Relaxed structures from a DFT study of interstitial H near the interface of Al2O3 on Ge(001)

They can include metastable forms and reference structures, such as a clean host or a free molecule. Learned potentials proposed many of the starting structures, and made any amorphous part.

A periodic cell (Al52Ge96H5O90, charge +1), relaxed in r2SCAN:
243
Lattice="11.3521 0 0 0 11.3521 0 0.9681 0.4424 29.8057" pbc="T T T"
O 8.502 8.689 0.049
Ge 5.011 10.582 0.435
Ge 2.037 1.891 0.539
Ge 4.322 4.235 0.477
Ge 7.479 1.43 0.689
Ge 10.548 4.883 0.82
Ge 1.058 6.567 0.815
Ge 7.43 7.405 0.822
Ge 9.838 9.687 0.863
Ge 3.342 0.298 1.921
Ge 0.284 3.012 1.935
Ge 5.992 2.98 1.889
Ge 3.04 5.75 1.983
Ge 5.821 8.79 1.965
Ge 0.215 8.487 2.08
Ge 8.75 0.052 2.188
Ge 8.822 5.877 2.166
Ge 1.75 10.113 3.241
Ge 4.467 7.252 3.341
Ge 10.272 1.53 3.396
Ge 7.331 4.406 3.403
Ge 4.637 1.622 3.481
Ge 1.75 4.284 3.479
Ge 7.323 9.986 3.542
Ge 10.193 7.246 3.653
Ge 0.359 0.128 4.793
Ge 8.799 2.96 4.795
Ge 5.927 5.855 4.801
Ge 3.08 8.673 4.774
Ge 5.978 0.141 4.896
Ge 3.169 2.946 4.917
Ge 0.315 5.742 4.882
Ge 8.767 8.659 4.993
Ge 4.516 10.061 6.239
Ge 1.735 1.519 6.293
Ge 7.412 1.557 6.283
Ge 4.556 4.429 6.273
Ge 10.213 4.355 6.262
Ge 1.699 7.238 6.252
Ge 7.344 7.202 6.317
Ge 10.251 10.11 6.273
Ge 8.838 0.159 7.705
Ge 0.283 2.953 7.678
Ge 5.977 2.99 7.677
Ge 3.13 5.834 7.68
Ge 8.806 5.781 7.683
Ge 0.276 8.643 7.678
Ge 5.934 8.663 7.682
Ge 3.141 11.454 7.7
Ge 4.563 1.546 9.104
Ge 10.242 1.564 9.131
Ge 1.705 4.394 9.093
Ge 7.41 4.372 9.105
Ge 4.537 7.246 9.099
Ge 10.209 7.216 9.115
Ge 1.704 10.051 9.087
Ge 7.386 10.073 9.097
Ge 6.011 0.163 10.543
Ge 3.095 2.934 10.51
Ge 8.81 2.963 10.54
Ge 5.991 5.827 10.46
Ge 11.652 5.81 10.541
Ge 3.102 8.642 10.5
Ge 8.786 8.643 10.53
Ge 11.677 11.488 10.499
Ge 4.566 4.393 11.813
Ge 4.515 10.078 11.871
Ge 10.232 10.11 11.882
Ge 1.69 1.518 12.003
Ge 7.442 1.56 12.015
Ge 10.255 4.345 11.951
Ge 7.352 7.211 11.953
Ge 1.703 7.27 11.97
Ge 3.181 5.776 13.248
Ge 5.941 3.044 13.301
Ge 8.831 5.779 13.32
Ge 5.876 8.669 13.3
Ge 11.63 8.765 13.348
Ge 3.147 11.432 13.389
Ge 8.954 11.508 13.412
Ge 11.559 2.864 13.455
Ge 1.81 4.312 14.633
Ge 7.361 10.087 14.605
Ge 4.662 1.492 14.715
Ge 4.482 7.205 14.746
Ge 10.2 7.303 14.677
Ge 7.459 4.321 14.77
Ge 1.65 10.152 14.914
Ge 10.136 1.617 15.143
Ge 11.773 5.88 15.824
Ge 6.46 0.497 15.976
Ge 6.272 6.059 15.979
Ge 8.573 8.575 16.024
Ge 3.121 2.791 16.088
Ge 2.789 8.359 16.145
Ge 7.956 2.469 16.359
Ge 0.579 0.435 16.563
O 7.478 7.238 16.673
O 1.502 7.063 16.818
H 11.05 5.192 16.995
O 1.783 1.905 17.076
O 6.392 3.135 17.374
O 9.128 9.489 17.379
H 5.948 11.524 17.367
O 3.599 9.116 17.462
O 3.596 3.545 17.634
O 5.789 5.846 17.711
O 8.723 2.32 18.047
O 11.723 11.005 18.09
O 6.5 9.156 18.194
Al 5.264 4.218 18.376
Al 6.624 7.344 18.529
Al 1.857 3.136 18.552
Al 1.008 6.76 18.578
Al 4.804 9.171 18.676
O 1.698 5.083 18.796
Al 7.067 2.408 18.966
O 11.429 3.049 18.972
Al 8.368 9.364 18.983
O 5.791 1.28 19.227
O 1.29 8.323 19.195
O 10.77 6.208 19.33
O 8.155 7.569 19.394
Al 11.712 9.776 19.379
Al 9.886 2.212 19.521
O 5.086 7.674 19.57
O 6.644 3.953 19.732
O 4.386 4.769 19.813
O 10.08 9.159 19.84
O 4.474 10.386 19.919
Al 11.217 4.573 20.016
O 7.728 10.646 20.049
O 2.508 3.001 20.21
Al 6.044 11.281 20.204
O 8.128 1.875 20.332
Al 2.724 4.919 20.309
Al 9.802 7.43 20.323
O 10.283 0.695 20.564
O 9.781 3.738 20.667
O 1.371 10.692 20.7
Al 5.639 4.428 21.112
O 2.974 6.57 21.06
Al 3.11 10.468 21.073
Al 4.537 7.49 21.249
O 1.08 4.953 21.271
Al 8.567 11.663 21.341
Al 8.411 3.124 21.576
Al 11.639 0.436 21.659
O 5.665 6.12 21.705
O 11.192 7.375 21.728
O 8.797 6.965 21.821
Al 2.732 2.383 21.853
Al 1.419 6.602 21.909
O 3.462 0.649 22.006
O 4.597 3.286 22.035
O 3.531 8.99 22.005
O 6.285 11.511 21.985
O 6.264 8.511 22.128
O 0.99 1.888 22.341
Al 7.092 6.976 22.274
O 7.278 4.198 22.357
O 8.811 1.682 22.566
O 8.526 10.349 22.693
Al 4.924 0.599 23.032
Al 10.061 7.098 23.056
Al 6.783 9.877 23.11
O 11.297 10.915 23.186
O 2.608 3.245 23.49
O 1.775 6.66 23.567
Al 4.324 3.465 23.764
Al 3.864 9.083 23.757
O 5.128 10.393 23.877
O 7.41 6.431 23.951
Al 9.787 10.256 23.986
Al 0.938 2.683 24.063
Al 7.13 4.588 24.1
O 10.418 5.773 24.239
O 10.021 8.453 24.183
O 4.858 1.834 24.293
Al 8.89 1.829 24.268
O 10.316 2.893 24.434
O 4.418 7.613 24.413
O 5.318 4.755 24.541
O 7.383 2.736 24.619
Al 1.075 10.951 24.595
Al 0.82 5.909 24.707
O 2.611 10.034 24.662
O 7.149 9.124 24.852
O 9.041 11.581 25.017
O 1.365 1.267 25.125
O 0.949 4.23 25.206
Al 9.96 4.395 25.395
Al 4.87 6.335 25.429
Al 7.649 7.468 25.364
O 11.237 10.073 25.593
O 8.172 4.707 25.689
Al 10.738 8.246 25.931
Al 5.2 1.421 25.994
O 12.077 7.003 26.096
O 6.604 11.739 26.209
Al 7.35 3.237 26.339
Al 6.452 9.97 26.297
O 6.327 6.867 26.443
O 9.054 7.611 26.407
Al 3.272 10.149 26.379
O 3.754 0.601 26.481
O 3.771 5.745 26.722
O 5.61 3.018 26.806
Al 8.426 11.675 26.765
Al 2.188 1.459 26.896
O 2.83 3.173 26.89
O 8.473 2.141 27.032
Al 0.98 3.807 26.96
O 10.482 4.003 27.029
O 2.822 8.491 26.98
O 4.906 9.622 26.988
Al 2.199 6.849 27.229
O 7.945 9.946 27.346
O 1.732 10.938 27.251
Al 11.284 10.552 27.436
Al 4.248 4.084 27.485
O 11.987 2.175 27.568
O 10.723 8.884 27.648
O 10.028 11.756 27.57
Al 10.172 2.277 27.799
O 1.463 5.26 27.891
Al 8.993 8.612 27.957
Al 6.364 6.785 28.234
Al 3.924 8.59 28.465
O 5.841 5.105 28.609
H 1.977 5.038 28.674
O 7.996 7.34 28.887
H 5.522 10.563 28.883
O 2.644 1.276 28.987
O 2.632 7.225 28.972
Al 2.133 10.962 29.029
O 5.315 7.797 29.089
H 10.905 5.013 29.274
O 11.762 10.752 29.306
O 3.978 3.659 29.4
O 9.648 2.59 29.468
O 3.288 9.844 29.509
O 7.301 0.77 29.665

A periodic cell (Al52Ge96H5O90, charge -1), relaxed in r2SCAN:
243
Lattice="11.3521 0 0 0 11.3521 0 0.9681 0.4424 29.8057" pbc="T T T"
Ge 6.881 1.867 0.015
O 6.486 0.111 0.111
O 8.505 8.756 0.07
Ge 5.001 10.518 0.503
Ge 2.03 1.973 0.562
Ge 4.295 4.329 0.57
Ge 10.591 4.887 0.781
Ge 0.991 6.643 0.838
Ge 7.452 7.469 0.847
Ge 9.732 9.898 0.9
Ge 3.334 0.318 1.918
Ge 5.912 2.994 1.947
Ge 8.503 0.374 1.993
Ge 0.276 3.032 1.983
Ge 2.989 5.841 2.008
Ge 8.838 5.874 2.122
Ge 0.121 8.587 2.066
Ge 5.846 8.799 2.058
Ge 1.743 10.116 3.245
Ge 10.246 1.464 3.363
Ge 7.36 4.398 3.388
Ge 4.478 7.254 3.38
Ge 4.65 1.577 3.515
Ge 1.763 4.313 3.487
Ge 7.443 10.067 3.49
Ge 10.195 7.243 3.639
Ge 0.38 0.154 4.792
Ge 8.839 2.948 4.775
Ge 5.95 5.839 4.804
Ge 3.095 8.689 4.787
Ge 6.024 0.103 4.897
Ge 3.179 2.94 4.915
Ge 0.321 5.747 4.886
Ge 8.773 8.655 4.976
Ge 1.748 1.523 6.311
Ge 7.423 1.57 6.271
Ge 4.567 4.423 6.272
Ge 10.215 4.36 6.261
Ge 1.702 7.25 6.253
Ge 7.357 7.208 6.316
Ge 4.536 10.068 6.25
Ge 10.265 10.11 6.253
Ge 8.848 0.16 7.689
Ge 0.288 2.959 7.68
Ge 5.987 2.989 7.68
Ge 3.135 5.836 7.674
Ge 8.812 5.782 7.687
Ge 0.278 8.655 7.679
Ge 5.942 8.658 7.688
Ge 3.163 11.463 7.711
Ge 4.58 1.546 9.117
Ge 10.247 1.562 9.128
Ge 1.712 4.396 9.094
Ge 7.42 4.372 9.11
Ge 4.544 7.242 9.102
Ge 10.217 7.219 9.115
Ge 1.716 10.054 9.087
Ge 7.398 10.076 9.093
Ge 3.102 2.935 10.514
Ge 8.814 2.956 10.545
Ge 5.997 5.822 10.465
Ge 11.658 5.812 10.543
Ge 3.106 8.639 10.503
Ge 8.793 8.645 10.53
Ge 11.684 11.489 10.5
Ge 6.026 0.16 10.551
Ge 4.57 4.393 11.822
Ge 4.521 10.077 11.872
Ge 10.238 10.111 11.884
Ge 1.694 1.519 12.005
Ge 7.449 1.557 12.028
Ge 10.261 4.344 11.952
Ge 7.357 7.211 11.954
Ge 1.707 7.268 11.976
Ge 5.944 3.041 13.31
Ge 3.184 5.775 13.256
Ge 8.834 5.776 13.323
Ge 5.877 8.666 13.302
Ge 11.632 8.764 13.352
Ge 3.151 11.43 13.391
Ge 8.963 11.506 13.421
Ge 11.561 2.861 13.46
Ge 1.813 4.308 14.64
Ge 7.363 10.085 14.605
Ge 4.662 1.489 14.725
Ge 10.201 7.301 14.682
Ge 7.462 4.319 14.777
Ge 4.483 7.205 14.754
Ge 1.652 10.152 14.917
Ge 10.138 1.617 15.153
Ge 11.773 5.876 15.828
Ge 6.463 0.492 15.98
Ge 6.269 6.054 15.985
Ge 8.567 8.57 16.026
Ge 3.119 2.787 16.101
Ge 2.785 8.357 16.152
Ge 7.952 2.468 16.37
Ge 0.58 0.431 16.567
O 7.476 7.232 16.679
O 1.5 7.056 16.828
H 11.05 5.186 16.999
O 1.782 1.903 17.093
O 6.387 3.131 17.376
O 9.113 9.492 17.38
H 5.955 11.514 17.371
O 3.584 9.121 17.474
O 3.593 3.544 17.646
O 5.78 5.844 17.716
O 8.716 2.317 18.062
O 11.723 10.988 18.087
O 6.483 9.146 18.193
Al 5.257 4.217 18.391
Al 6.608 7.34 18.539
Al 1.853 3.137 18.57
Al 1 6.748 18.587
Al 4.791 9.167 18.688
O 1.696 5.08 18.811
Al 7.058 2.407 18.978
O 11.421 3.049 18.982
Al 8.357 9.362 18.984
O 5.781 1.277 19.227
O 1.278 8.313 19.201
O 10.758 6.196 19.33
O 8.146 7.567 19.388
Al 11.707 9.77 19.384
Al 9.876 2.208 19.536
O 5.067 7.669 19.577
O 6.617 3.951 19.724
O 4.374 4.766 19.826
O 10.071 9.153 19.835
O 4.465 10.384 19.929
Al 11.209 4.567 20.034
O 7.713 10.65 20.036
O 2.502 2.999 20.224
Al 6.03 11.286 20.215
Al 2.719 4.916 20.334
Al 9.792 7.424 20.326
O 8.114 1.88 20.351
O 10.272 0.683 20.551
O 9.78 3.726 20.686
O 1.367 10.687 20.695
Al 5.635 4.416 21.132
O 2.966 6.566 21.085
Al 3.104 10.463 21.092
O 1.069 4.956 21.284
Al 4.537 7.491 21.27
Al 8.548 11.652 21.349
Al 8.421 3.104 21.616
Al 11.628 0.431 21.654
O 5.658 6.114 21.701
O 11.175 7.369 21.718
O 8.782 6.958 21.812
Al 2.734 2.38 21.873
Al 1.406 6.606 21.927
O 3.461 0.643 22.01
O 3.517 8.98 22.012
O 6.282 11.515 21.988
O 4.581 3.289 22.063
O 6.249 8.498 22.105
O 0.978 1.884 22.324
O 7.274 4.213 22.325
Al 7.08 6.965 22.282
O 8.833 1.651 22.576
O 8.51 10.306 22.657
Al 4.92 0.589 23.055
Al 10.043 7.085 23.053
Al 6.769 9.848 23.115
O 11.287 10.873 23.155
O 2.586 3.242 23.497
O 1.728 6.694 23.589
Al 4.308 3.449 23.815
Al 3.855 9.058 23.775
Al 9.773 10.22 23.948
O 5.118 10.365 23.856
O 7.403 6.432 23.953
Al 0.907 2.684 24.056
Al 7.113 4.58 24.087
O 10.395 5.767 24.22
O 10.009 8.435 24.175
O 4.831 1.811 24.307
Al 8.878 1.819 24.294
O 10.309 2.883 24.414
O 4.439 7.586 24.398
O 7.375 2.752 24.528
O 5.307 4.769 24.524
Al 1.05 10.907 24.576
Al 12.142 5.914 24.729
O 2.593 10.014 24.651
O 7.136 9.097 24.837
O 9.037 11.528 24.959
O 1.324 1.229 25.066
O 0.887 4.228 25.186
Al 9.942 4.387 25.38
Al 7.643 7.447 25.388
Al 4.894 6.329 25.46
O 11.23 10.043 25.592
O 8.162 4.694 25.656
Al 10.718 8.244 25.948
Al 5.181 1.444 26.045
O 12.02 6.972 26.138
O 6.591 11.707 26.168
Al 7.318 3.209 26.287
Al 6.418 9.95 26.281
O 9.049 7.621 26.418
Al 3.234 10.146 26.386
O 3.723 0.58 26.468
O 6.339 6.864 26.486
O 2.761 3.105 26.702
O 3.752 5.879 26.737
Al 8.424 11.623 26.685
Al 2.13 1.442 26.791
O 8.562 2.104 26.79
O 5.677 2.957 26.774
O 4.867 9.592 26.941
Al 0.903 3.837 26.968
O 10.444 4.043 27.035
O 2.733 8.513 26.993
O 1.696 10.973 27.246
Al 2.126 6.84 27.294
O 7.923 9.935 27.314
O 11.934 2.162 27.499
Al 11.276 10.542 27.463
O 9.992 11.713 27.55
Al 10.146 2.244 27.741
Al 3.422 4.373 27.67
O 10.72 8.878 27.664
O 1.738 5.102 27.878
Al 8.99 8.65 27.978
Al 6.382 6.838 28.307
Al 3.861 8.617 28.462
H 6.927 2.805 28.702
O 6.153 5.234 28.947
O 8.001 7.439 28.915
H 5.549 10.531 28.927
O 2.593 1.367 29.018
O 2.568 7.298 29.003
Al 2.108 11.048 29.032
O 5.263 7.85 29.073
H 10.975 5.025 29.221
O 11.746 10.783 29.312
O 9.526 2.535 29.38
O 3.91 3.8 29.407
O 3.277 9.926 29.469

A periodic cell (Al52Ge96H5O90, charge -1), relaxed in r2SCAN:
243
Lattice="11.3521 0 0 0 11.3521 0 0.9681 0.4424 29.8057" pbc="T T T"
O 8.467 8.719 0.081
Ge 2.035 1.953 0.532
Ge 4.373 4.219 0.475
Ge 7.493 1.436 0.604
Ge 10.565 4.893 0.707
Ge 1.074 6.53 0.815
Ge 7.319 7.49 0.878
Ge 9.838 9.667 0.88
Ge 3.424 0.28 1.79
Ge 6.015 2.943 1.884
Ge 0.255 3.029 1.897
Ge 5.58 8.851 1.944
Ge 3.073 5.716 1.985
Ge 8.819 5.888 2.077
Ge 0.223 8.443 2.087
Ge 8.684 11.359 2.164
Ge 1.822 10.062 3.171
Ge 10.265 1.481 3.334
Ge 4.676 1.547 3.44
Ge 7.389 4.38 3.371
Ge 4.565 7.146 3.378
Ge 1.752 4.247 3.451
Ge 7.278 9.861 3.5
Ge 10.19 7.189 3.635
Ge 0.39 0.079 4.722
Ge 3.125 8.594 4.739
Ge 8.829 2.912 4.765
Ge 5.955 5.74 4.829
Ge 3.184 2.88 4.867
Ge 0.335 5.703 4.866
Ge 6.012 11.422 4.87
Ge 8.787 8.624 4.97
Ge 10.227 4.316 6.242
Ge 1.716 7.203 6.233
Ge 4.524 10.016 6.215
Ge 10.284 10.064 6.239
Ge 1.739 1.474 6.254
Ge 7.426 1.511 6.254
Ge 4.571 4.336 6.276
Ge 7.36 7.159 6.296
Ge 8.863 0.117 7.674
Ge 0.296 2.913 7.655
Ge 5.991 2.918 7.68
Ge 8.819 5.745 7.669
Ge 3.147 5.784 7.656
Ge 0.296 8.605 7.665
Ge 5.945 8.622 7.661
Ge 3.146 11.413 7.675
Ge 4.571 1.492 9.1
Ge 10.252 1.528 9.113
Ge 7.418 4.334 9.09
Ge 1.716 4.356 9.077
Ge 4.547 7.206 9.082
Ge 10.221 7.181 9.101
Ge 1.715 10.015 9.077
Ge 7.401 10.036 9.074
Ge 3.106 2.9 10.5
Ge 8.82 2.932 10.528
Ge 6.002 5.793 10.45
Ge 11.663 5.777 10.53
Ge 3.115 8.608 10.491
Ge 8.796 8.611 10.517
Ge 6.022 11.47 10.537
Ge 11.686 11.458 10.489
Ge 4.571 4.366 11.807
Ge 10.261 4.319 11.945
Ge 7.358 7.184 11.945
Ge 4.522 10.045 11.871
Ge 10.236 10.084 11.873
Ge 1.696 1.492 11.996
Ge 7.446 1.535 12.006
Ge 1.707 7.243 11.962
Ge 3.187 5.754 13.244
Ge 5.944 3.022 13.3
Ge 8.837 5.758 13.319
Ge 5.883 8.642 13.3
Ge 11.632 8.743 13.344
Ge 3.152 11.409 13.387
Ge 8.961 11.489 13.407
Ge 11.564 2.841 13.452
Ge 1.809 4.298 14.632
Ge 7.361 10.076 14.599
Ge 4.655 1.478 14.722
Ge 4.477 7.19 14.749
Ge 10.197 7.29 14.683
Ge 7.454 4.314 14.773
Ge 1.643 10.143 14.913
Ge 10.128 1.609 15.142
Ge 11.773 5.869 15.828
Ge 6.459 0.486 15.975
Ge 6.266 6.055 15.988
Ge 8.567 8.572 16.031
Ge 3.114 2.785 16.099
Ge 2.782 8.354 16.145
Ge 7.94 2.468 16.369
Ge 0.569 0.434 16.567
O 7.464 7.243 16.682
O 1.494 7.057 16.826
H 11.053 5.174 16.998
O 1.771 1.909 17.09
O 6.378 3.145 17.378
O 9.104 9.497 17.387
H 5.955 11.503 17.366
O 3.588 9.122 17.46
O 3.583 3.551 17.642
O 5.774 5.855 17.72
O 8.705 2.324 18.061
O 11.706 11.01 18.095
O 6.477 9.165 18.204
Al 5.247 4.228 18.389
Al 6.598 7.356 18.543
Al 1.839 3.149 18.564
Al 0.993 6.768 18.588
Al 4.78 9.185 18.688
O 1.684 5.093 18.804
Al 7.048 2.42 18.978
O 11.407 3.062 18.98
Al 8.346 9.378 18.994
O 5.776 1.285 19.218
O 1.269 8.338 19.19
O 10.752 6.218 19.334
O 8.136 7.581 19.396
Al 11.694 9.79 19.392
Al 9.862 2.224 19.54
O 5.055 7.688 19.577
O 6.61 3.965 19.731
O 4.364 4.787 19.82
O 10.06 9.171 19.844
O 4.446 10.405 19.925
Al 11.197 4.584 20.029
O 7.705 10.663 20.057
O 2.49 3.014 20.218
Al 6.019 11.3 20.216
Al 2.707 4.931 20.326
Al 9.787 7.443 20.335
O 8.101 1.9 20.354
O 10.25 0.709 20.573
O 9.762 3.75 20.678
O 1.345 10.71 20.709
Al 5.622 4.446 21.129
O 2.95 6.583 21.075
Al 3.086 10.489 21.09
O 1.06 4.965 21.277
Al 4.515 7.511 21.268
Al 8.529 0.331 21.371
Al 8.4 3.138 21.608
Al 11.605 0.456 21.673
O 5.654 6.145 21.696
O 11.172 7.387 21.733
O 8.778 6.99 21.819
Al 2.694 2.403 21.872
Al 1.396 6.606 21.935
O 3.435 0.673 22.012
O 4.567 3.317 22.049
O 3.504 9.005 22.006
O 6.257 11.55 21.988
O 6.245 8.54 22.11
O 0.948 1.92 22.33
O 7.259 4.229 22.348
Al 7.073 7.006 22.277
O 8.783 1.699 22.595
O 8.49 10.374 22.707
Al 4.896 0.627 23.05
Al 10.034 7.126 23.07
Al 6.752 9.891 23.124
O 11.25 10.921 23.179
O 2.569 3.273 23.49
O 1.75 6.673 23.587
Al 4.288 3.495 23.787
Al 3.832 9.089 23.77
O 7.393 6.471 23.947
O 5.092 10.407 23.861
Al 9.742 10.287 24.026
Al 0.886 2.73 24.076
Al 7.106 4.622 24.101
O 10.389 5.808 24.237
O 9.968 8.48 24.187
O 4.822 1.861 24.305
Al 8.839 1.865 24.309
O 10.269 2.927 24.438
O 4.426 7.614 24.372
O 5.299 4.795 24.515
O 7.331 2.784 24.616
O 2.56 10.031 24.647
Al 1.027 10.948 24.588
Al 12.142 5.956 24.752
O 7.127 9.157 24.843
O 8.984 11.612 25.042
O 1.312 1.27 25.064
O 0.881 4.261 25.204
Al 9.947 4.435 25.411
Al 4.87 6.367 25.445
Al 7.634 7.499 25.373
O 11.164 10.109 25.587
O 8.145 4.75 25.675
Al 5.133 1.47 26.032
Al 10.693 8.277 25.956
O 12.023 7.066 26.109
O 6.558 0.441 26.227
Al 7.293 3.3 26.348
Al 6.431 10.015 26.287
O 3.679 0.604 26.43
O 6.325 6.905 26.449
O 9.021 7.652 26.427
Al 3.223 10.149 26.378
O 2.809 3.144 26.743
O 3.832 5.768 26.745
Al 2.106 1.49 26.794
O 5.552 3.086 26.805
Al 8.379 11.736 26.819
O 2.808 8.472 26.945
O 4.88 9.648 26.933
O 8.471 2.214 26.979
Al 0.978 3.929 27.019
O 10.442 4.091 27.057
O 1.662 10.977 27.219
Al 2.14 6.812 27.332
O 7.917 9.988 27.337
O 11.941 2.233 27.468
Al 4.072 4.106 27.471
Al 11.229 10.595 27.452
O 9.992 0.46 27.595
O 10.676 8.934 27.662
Al 10.16 2.355 27.775
O 1.595 5.25 27.914
Al 8.954 8.657 27.993
Al 6.364 6.816 28.254
Al 3.901 8.645 28.431
H 4.986 1.052 28.49
O 6.043 5.141 28.721
O 7.959 7.419 28.912
O 2.497 1.384 28.996
O 2.544 7.44 29.01
Al 2.097 11.052 28.992
O 5.253 7.802 29.059
H 10.919 5.036 29.165
H 5.979 10.124 29.237
O 11.752 10.743 29.314
O 7.392 0.915 29.365
O 4.035 3.664 29.358
O 3.396 10.052 29.357
O 9.703 2.646 29.468
Ge 5.714 11.573 29.539
